Computed values

At the HSE06, with r2SCAN's spin-orbit correction level, GeSbSe (Pnna) shows a computed energy gap of the photodiode's absorbing layer of 1.42 eV.
According to HSE06, with r2SCAN's spin-orbit correction, GaO₆Y₃ (Cmc2₁) (wavelength: 850, thickness: 1000, diameter: 20, bias: 1, gap: HSE06, bands: semilocal) has a computed energy gap of the photodiode's absorbing layer of 5.45 eV.
According to HSE06, with r2SCAN's spin-orbit correction, ordered Ba₀.₅Sr₀.₅O₂ (C2/m) has a computed energy gap of the photodiode's absorbing layer of 4.71 eV.
According to HSE06, with r2SCAN's spin-orbit correction, Rb3BiO4 (R3c) (wavelength: 295, thickness: 2000, diameter: 50, bias: 3, gap: HSE06, bands: semilocal) has a computed energy gap of the photodiode's absorbing layer of 3.30 eV.